Simulation summary

r²SCAN on HSE06 geometries gives Ag on Al's site in wurtzite AlN (P63mc) (charge 0, spin 1, about C1 symmetry, nucleus: N with 3 Al at 1.83 to 1.87 Å and 1 Ag at 2.12 Å, 3.49 Å from the atom with the most spin) a quadrupole coupling eQVzz/h of ¹⁴N of 2.25 MHz and a net spin on the atom (in its Voronoi cell) of 0.250 electrons.
r²SCAN+rVV10 gives the reaction As-Se + HCl → As-Cl + H-Se of one molecule with one As-Se bond in amorphous-phase As$_{2}$Se$_{3}$ (product of attack on a representative 2.42 Å As–Se bond, attacked As initially coordinated by 3 Se, leaving Se by 2 As at 100° to that bond) (remark: a learned potential made the glass) a Bader charge of the attacked As of 0.74 e, a Bader charge of the leaving Se of -0.08 e, a Bader charge of the molecule's Cl of -0.51 e and a Bader charge of the transferred H of 0.00 e.
HSE06 hybrid DFT predicts that the $\mathrm{B_{Ga}}$-$\mathrm{V_{N}}$ complex in wurtzite gallium(III) nitride (No. 186) (M$_{tot}$ = 1 μ_B at q = +2, M$_{tot}$ = 0 μ_B at q = +1, metastable state at q = +1) (remark: one charge is never the lowest (negative U)) has a mass-weighted displacement ΔQ between the charge states (+2/+1) of 3.79 amu^½ Å and a largest displacement of an atom between the charge states (+2/+1) of 0.28 Å.
PBEsol ΔSCF on r²SCAN geometries gives Ca on Hf's site next to interstitial Cu in monoclinic HfO2 (P21/c) (charge -1, atom: Cu with 4 O at 1.88 to 2.37 Å, 3 Hf at 2.63 to 2.84 Å and 1 Ca at 2.68 Å, part of the defect) (remark: such values missed their lab check, which had only other elements) a core-level Cu 2p binding-energy shift (relative to Cu on Hf's site at charge -3) of 2.58 eV.
DD-r²SCAN gives the $\mathrm{B_{C}}$-$\mathrm{Ge_{Si}}$ complex in 4H-silicon carbide (lowest formation energy configuration for each q) (remark: not checked against measurements) a transition level above valence band (0/-1) of 0.85 eV, a pressure coefficient of the transition level's height above the valence band (0/-1) of 3 meV/GPa and a pressure coefficient of the transition level's depth below the conduction band (0/-1) of 0 meV/GPa.
LDA on PBEsol geometries predicts that chlorine atoms randomly occupying nitrogen lattice sites in tantalum mononitride (No. 225) (12.0 defects per 100 lattice sites, i.e. 24% of the N sublattice) (remark: the perfect host distorts too; the lattice partly rebuilt itself on relaxing; a cell changed shape, which a film might not allow; not fully relaxed) has a density of states at the Fermi level of 0.36 states/(eV atom).
r2SCAN meta-GGA predicts that (Be, Si) co-doped layered hexagonal AlN with 4.17% Be and 4.17% Si on the cation sites, layers held flat (0 GPa, Al$_{44}$Be$_{2}$Si$_{2}$N$_{48}$ quasirandom supercell, single configuration) (remark: not checked against measurements) has a lattice constant a of 3.267 Å and a lattice constant c of 4.152 Å.
r2SCAN meta-GGA predicts that $\mathrm{N_{i}}$ in vanadium disilicide (No. 180) (1 bar N$_{2}$ atmosphere, in the absence of compound formation) (remark: not checked against measurements) has a log10 of the solubility in N atoms per host atom (100 °C) of -28.7, a log10 of the solubility in N atoms per host atom (400 °C) of -18.0 and a log10 of the solubility in N atoms per host atom (800 °C) of -13.1.
PBEsol ΔSCF on r²SCAN+rVV10 geometries predicts that an F atom (in C5H3F6O2; bonded to C; one of 6 alike) of reacted hexafluoroacetylacetone (enol) (turned into C5H3F6O2 (with H from the slab, on Si)) on Si(100)-(2×1):H with H–Si–Si–H dimers (θ = 0.85 nm⁻²) (remark: not checked against measurements; other products may be lower) has a core-level F 1s binding-energy shift (relative to F bonded to C in gaseous Hhfac, a mean over 6 such atoms) of -1.72 eV.
r²SCAN+rVV10 predicts that the reaction In(CF3COO)* + F* + CF3COOH(g) → In(CF3COO)2* + HF(g) at a top In atom (originally bonded to 6 F) on InF$_{3}$(01-12) surface (in-plane supercell area: 1.17 nm2) (remark: not checked against measurements; a state may be metastable) has a reaction energy of the ligand's uptake of -0.11 eV.
r2SCAN meta-GGA predicts that an O atom (neighbours Ga at 1.83 Å (which has 4 O), Ga at 1.89 Å (4 O), Ga at 1.98 Å (5 O); 2.41 Å from the defect) at interstitial H (charge -1; as H on metal; nearest metals Ga at 1.6 Å, Ga at 1.8 Å, Ga at 3.3 Å, Ga at 3.3 Å and Ga at 3.4 Å) in Ga$_{2}$O$_{3}$ with an amorphous structure (remark: not checked against measurements; a learned potential made the glass; usually not the lowest form at this charge; without the cell's charged background, about 0.2 eV higher per unit of positive charge; with the core hole its sign may differ) has an initial-state O 1s binding-energy shift (relative to its element's mean in the defect-free film) of -0.30 eV and an initial-state O 1s binding-energy shift (relative to the same atom without the defect) of -0.75 eV.
rev-vdW-DF2 on r²SCAN+rVV10 geometries predicts that the reaction Si-Si + H2 → Si-H + H-Si of one molecule with one Si-Si bond in silicon-rich amorphous SiN:H containing 13 at.% hydrogen (modeled as Si$_{52}$N$_{56}$H$_{16}$) (one typical site, d(Si–Si) = 2.37 Å, attacked Si coordination 1 H + 2 N + 1 Si, leaving Si coordination 2 N + 2 Si, angles to the bond at the leaving atom 105°, 115°, 124°) (remark: barely checked against measurements; the glass is a bond-switching model; other bonds change too; probably about 0.2 eV too low, to judge by coupled cluster on molecules; the highest of 2 saddles; a higher saddle may lie on the way) has a transition-state energy (relative to the free gas and the empty glass) of 2.17 eV and an activation barrier (from the molecule's lowest state beside the bond) of 0.50 eV.
rev-vdW-DF2 gives Fe_5 adsorbed on F-covered α-cristobalite SiO$_{2}$(101) (4.9 F/nm²) (lowest-energy isomer identified, without surface reaction) (remark: the same calculation in r2SCAN+rVV10 missed its lab check; rests on an intact structure that is metastable against reacting with the surface) a binding energy per atom against isolated adatoms (positive if bound) of 2.42 eV, an energy to detach one atom as an isolated adatom of 3.27 eV, an energy per atom relative to the bulk metal of 2.45 eV, a binding energy per atom against free atoms (positive if bound) of 2.58 eV and an energy to split into adsorbed clusters of 3 and 2 atoms of 4.22 eV.
G0W0@ωB97X-D3(BJ)//ωB97X-D3(BJ) gives gaseous SiMe3(dmp) (name: (3-dimethylaminopropyl)trimethylsilane) a binding energy of occupied level 1 (counted from the highest, with levels of like energy grouped) of 8.5 eV, a binding energy of occupied level 2 (counted from the highest, with levels of like energy grouped) of 10.1 eV, a binding energy of occupied level 3 (counted from the highest, with levels of like energy grouped) of 10.7 eV, a binding energy of occupied level 4 (counted from the highest, with levels of like energy grouped) of 11.9 eV, a binding energy of occupied level 5 (counted from the highest, with levels of like energy grouped) of 12.1 eV and a binding energy of occupied level 6 (counted from the highest, with levels of like energy grouped) of 12.8 eV.
r2SCAN meta-GGA gives N migration by the interstitial mechanism in anatase TiO2 (I41/amd) (path: the lowest for long-range travel within one plane, charge -1) (remark: not checked against measurements) a migration barrier at a hydrostatic volume change of -1.5% of 2.033 eV, a migration barrier at a hydrostatic volume change of +1.5% of 2.048 eV, a migration barrier at -2% biaxial strain in the (001) plane of 1.966 eV, a migration barrier at -1% strain under uniaxial stress along [100] in the most favourable orientation of 2.009 eV and a migration barrier at +1% strain under uniaxial stress along [100] in the most favourable orientation of 2.030 eV.
LDA on PBEsol geometries predicts that titanium atoms randomly occupying aluminum lattice sites in titanium trialuminide (No. 139) (D022 (TiAl3-type), site fraction 12.0 per 100, equivalent to 16% of Al sites, ferromagnetic initial spin configuration) (remark: from only two cells; relaxed without spin) has a density of states at the Fermi level of 0.76 states/(eV atom).